Calculated properties

We ran a mean-field microkinetic model on rev-vdW-DF2 (worse than guessing on published processes) on thermal ALD of Cu on Cu(111) from [Cu(Me-amd)]2, then SiH(CH3)3 (doses: 10 Pa for 2 s then 100 Pa for 10 s, with 5 s purges, Me-amd: N,N'-dimethylacetamidinate) (remark: this model missed its lab check; the precursor already loosens a ligand as it lands; the model has no sink for the precursor's carbon, so any that stays limits growth; no sign that the precursor is stable; rests on which adsorbates are assumed to crowd each other; near this end, growth that counts as self-limited may still rise with the dose) and found that its ALD window upper limit (scan range 50–400 °C) is 125 °C.
When AB-type thermal ALD of Ru on Ru(10-11) (A = Ru(1,3-butadiene)(PhEt), B = H2O) (doses: 10 Pa for 2 s then 100 Pa for 10 s, with 5 s purges, PhEt: ethylbenzene) is calculated with a mean-field microkinetic model on optB88-vdW//rev-vdW-DF2 (worse than guessing on published processes) (remark: this model missed its lab check; the precursor already loosens a ligand as it lands; the model has no sink for the precursor's carbon, so any that stays limits growth; no sign that the precursor is stable), the ALD window upper limit (scan range 50–400 °C) is 400 °C.